Computed values

PBEsol predicts that a two-dimensional structure of NdLaBr4 (isotropic in-plane strain of +6%) (remark: doubtful) has an average DOS within approximately ±0.2 eV of the Fermi level of 0.972 states/eV per atom and a DOS spin polarization near EF of 79.48 %.
PW91 gives cubic ordered Hf0.5Ti0.5W2 (F-43m) (+4.5% shear deformation between [001] and [110]) an average DOS within approximately ±0.2 eV of the Fermi level of 0.444 states/eV per atom.
PBE predicts that tetragonal MgPb (P4/mmm) ((001) plane strained biaxially by +2.4%) has an average DOS within approximately ±0.2 eV of the Fermi level of 0.455 states/eV per atom, an average Fermi velocity of 12.08 10⁵ m/s and a direction-averaged in-plane stress σip (positive for tension) of -0.005 GPa.
revTPSS predicts that GeSi3C3Sn (P3m1) has an average DOS within approximately ±0.2 eV of the Fermi level of 0.131 states/eV per atom.
PW91 predicts that monoclinic Nb2WMo2 (C2/m) (uniaxially strained by +2.4% along [010], zero transverse strain) has an average DOS within approximately ±0.2 eV of the Fermi level of 0.545 states/eV per atom.
optB88-vdW predicts that monoclinic GeSi2C2Sn (Cm) has an average DOS within approximately ±0.2 eV of the Fermi level of 0.064 states/eV per atom.
LDA gives trigonal TiSnSe4 (P-3m1) ((0001) plane strained biaxially by +0.5%) an average DOS within approximately ±0.2 eV of the Fermi level of 0.227 states/eV per atom, an energy relative to the unstrained structure of 0.511 meV atom⁻¹ and a direction-averaged in-plane stress σip (positive for tension) of 0.670 GPa.
LDA gives L12 YAl3 (Pm-3m) an average DOS within approximately ±0.2 eV of the Fermi level of 0.296 states/eV per atom, an average Fermi velocity of 8.119 10⁵ m/s, a VRH shear modulus G of 67.91 GPa, a VRH-averaged elastic modulus E of 160.7 GPa, a second-order elastic constant C11 of 172.1 GPa and a second-order elastic constant C12 of 40.94 GPa.
AM05 gives B20 MnSi an average DOS within approximately ±0.2 eV of the Fermi level of 0.751 states/eV per atom, a DOS spin polarization near EF of -32.65 % and a maximum local spin moment of 0.883 μB. As measured, it has an ordered moment of 0.4 μB (cubic B20, for Mn, helimagnetic ordered state).
LDA gives hexagonal SrTiN2 (P-6m2) an average DOS within approximately ±0.2 eV of the Fermi level of 0.231 states/eV per atom and an average Fermi velocity of 2.320 10⁵ m/s.
revPBE+D3(BJ) gives tetragonal La2CuGa (P4/mmm) an average DOS within approximately ±0.2 eV of the Fermi level of 0.933 states/eV per atom and an average Fermi velocity of 3.133 10⁵ m/s.
revPBE predicts that tetragonal TaVN2 (P4/mmm) (at 2.5 GPa) has an average DOS within approximately ±0.2 eV of the Fermi level of 0.724 states/eV per atom.
PBEsol gives tetragonal FePdCo2 (I4/mmm) ((001) plane strained biaxially by -1.2%) an average DOS within approximately ±0.2 eV of the Fermi level of 0.940 states/eV per atom, an average Fermi velocity of 3.257 10⁵ m/s, a DOS spin polarization near EF of -69.56 %, a maximum local spin moment of 2.762 μB, an energy relative to the unstrained structure of 3.162 meV atom⁻¹ and a direction-averaged in-plane stress σip (positive for tension) of -3.737 GPa.
LDA (VWN) gives cubic BiI (Pm-3m) (remark: doubtful) an average DOS within approximately ±0.2 eV of the Fermi level of 0.785 states/eV per atom.
r²SCAN+rVV10 gives tetragonal ordered Cd0.5Mg0.5O (P4/nmm) an average DOS within approximately ±0.2 eV of the Fermi level of 0.093 states/eV per atom.
PBEsol predicts that tetragonal BaCrSb2 (I4/mmm) (uniaxial strain ∥ [001]: +1.6%) has an average DOS within approximately ±0.2 eV of the Fermi level of 0.712 states/eV per atom, a maximum local spin moment of 3.094 μB, an energy relative to the unstrained structure of 0.812 meV atom⁻¹ and a longitudinal stress in uniaxial tension (+) or compression (−) of 0.683 GPa.
PBE predicts that tetragonal ReMoO6 (P4mm) (uniaxial strain ∥ [100]: +3%) has an average DOS within approximately ±0.2 eV of the Fermi level of 0.167 states/eV per atom.
r²SCAN gives orthorhombic ordered Hf0.75Ti0.25N (Cmmm) ((100) plane strained biaxially by +2%) an average DOS within approximately ±0.2 eV of the Fermi level of 0.358 states/eV per atom, an energy relative to the unstrained structure of 14.52 meV atom⁻¹ and a direction-averaged in-plane stress σip (positive for tension) of 10.54 GPa.
PBE predicts that Sb (Pm-3m) (remark: doubtful) has an average DOS within approximately ±0.2 eV of the Fermi level of 0.517 states/eV per atom and an E − E(R-3m) of 64.84 meV atom⁻¹.
RPBE predicts that monoclinic KBSe2 (Cm) (at 5 GPa) has an average DOS within approximately ±0.2 eV of the Fermi level of 0.349 states/eV per atom and an average Fermi velocity of 3.730 10⁵ m/s.
SCAN predicts that tetragonal ZnGeTe2 (P4/mmm) has an average DOS within approximately ±0.2 eV of the Fermi level of 0.228 states/eV per atom and an average Fermi velocity of 6.150 10⁵ m/s.
PBE gives rhombohedral Nb2CO (R-3m) (uniaxial strain ∥ [1-100]: +2%) an average DOS within approximately ±0.2 eV of the Fermi level of 0.302 states/eV per atom and an average Fermi velocity of 7.123 10⁵ m/s.
RPBE predicts that C15 YFe2 (Fd-3m) has an average DOS within approximately ±0.2 eV of the Fermi level of 1.072 states/eV per atom, a DOS spin polarization near EF of -18.79 % and a maximum local spin moment of 2.031 μB. When YFe2 (Fd-3m) is measured, the ordered moment is 1.77 μB (cubic, for Fe, from net magnetization and neutron Y moment).
LDA gives hexagonal HfMoN2 (P-6m2) (uniaxial strain ∥ [1-100]: -2%) an average DOS within approximately ±0.2 eV of the Fermi level of 0.270 states/eV per atom and an average Fermi velocity of 2.666 10⁵ m/s.
rev-vdW-DF2 gives tetragonal GeGaInTe4 (I-4m2) an average DOS within approximately ±0.2 eV of the Fermi level of 0.526 states/eV per atom.
WC gives layered perovskite Sr2MoO4 (uniaxial strain ∥ [110]: -2.4%) an average DOS within approximately ±0.2 eV of the Fermi level of 0.332 states/eV per atom.
LAK gives tetragonal RuMoS5 (I4mm) an average DOS within approximately ±0.2 eV of the Fermi level of 0.947 states/eV per atom.
PBEsol gives hexagonal In (P6/mmm) an average DOS within approximately ±0.2 eV of the Fermi level of 0.488 states/eV per atom and an average Fermi velocity of 12.34 10⁵ m/s.
LDA predicts that 1T-PtSe2 ((0001) plane strained biaxially by -1.5%) has an average DOS within approximately ±0.2 eV of the Fermi level of 0.251 states/eV per atom, an average Fermi velocity of 4.798 10⁵ m/s, an energy relative to the unstrained structure of 6.094 meV atom⁻¹ and a direction-averaged in-plane stress σip (positive for tension) of -3.253 GPa.
PBEsol predicts that monoclinic NbCuBr2F (P2/m) (remark: doubtful: a missing or small moment may come from starting with too little spin, or none) has an average DOS within approximately ±0.2 eV of the Fermi level of 0.803 states/eV per atom.
PW91 gives TaNbAsP (Imm2) (remark: doubtful: the k-mesh, or the interpolation on it, may be too coarse) an average DOS within approximately ±0.2 eV of the Fermi level of 0.151 states/eV per atom and an average Fermi velocity of 3.363 10⁵ m/s.
r²SCAN+rVV10 predicts that trigonal Au2CuClBr2 (P3m1) (remark: doubtful) has an average DOS within approximately ±0.2 eV of the Fermi level of 0.203 states/eV per atom.